Crystal  System  Functional  Remark  Result
amorphous In-Ga-Zn oxide (In:Ga:Zn = 1:1:2)  O atom (bonded to 2 In and 1 Ga; to 1 In and 2 Ga without the defect; 3.15 Å from the defect) at an O vacancy (charge 0; the missing O was bonded to 1 In and 2 Zn; nearest metals Zn at 1.9 Å, Zn at 2.0 Å, Ga at 2.7 Å, In at 2.7 Å and Zn at 3.5 Å)  LAK on r2SCAN geometries  such values missed their lab check; a learned potential made the glass  quadrupole coupling C_Q of ¹⁷O 3.89 MHz
amorphous 10:1:1 indium-gallium-zinc oxide  O atom (bonded to 2 In and 1 Ga at 1.99 to 2.08 Å), defect-free, quenched sample 7  r²SCAN  such values missed their lab check; a learned potential made the glass  quadrupole coupling C_Q of ¹⁷O 2.92 MHz; field-gradient asymmetry η 0.76